r2SCAN predicts that the O interstitial at the Σ3 [1-10](111) symmetrical tilt boundary of bcc W (one O atom per 0.17 nm² of GB area, tension normal to the GB at 0 K, lateral lattice parameters fixed, 30-site bicrystal, minimum width 4.5 Å, GB spacing 14 Å, strain relative to the length of the clean bicrystal) has a distance between the O-W neighbours that the load stretches most (at 0% strain) of 2.24 Å, a largest void radius r$_{void}$ to the nearest atomic center at ε = 0% of 1.9 angstrom, a largest void radius r$_{void}$ to the nearest atomic center at ε = 9% of 2.5 angstrom and a largest lateral slip between neighbouring atoms (at 9% strain) of 1.4 Å.